[DFT (r2SCAN)] PtAl2 (Fm-3m), Br trapped at a vacancy of Al (remark: not checked against measurements; the lowest interstitial has a host atom off its site, which may take a high barrier to reach; in the undisturbed crystal it would dissolve less, bind to vacancies much more strongly and perhaps move faster): log₁₀ c_v for 50% Br trapping at 100 °C (c_v in vacancies per host atom) = -12.4, log₁₀ c_v for 50% Br trapping at 400 °C (c_v in vacancies per host atom) = -6.6, log₁₀ c_v for 50% Br trapping at 800 °C (c_v in vacancies per host atom) = -4.0
[DFT (r2SCAN)] cubic AuAl2 (purple plague) (Fm-3m), one Br atom captured by the Al monovacancy (remark: not checked against measurements; the lowest interstitial has a host atom off its site, which may take a high barrier to reach; in the undisturbed crystal it would dissolve less, bind to vacancies much more strongly and perhaps move faster): log₁₀ c_v for 50% Br trapping at 100 °C (c_v in vacancies per host atom) = -34.0, log₁₀ c_v for 50% Br trapping at 400 °C (c_v in vacancies per host atom) = -18.7, log₁₀ c_v for 50% Br trapping at 800 °C (c_v in vacancies per host atom) = -11.6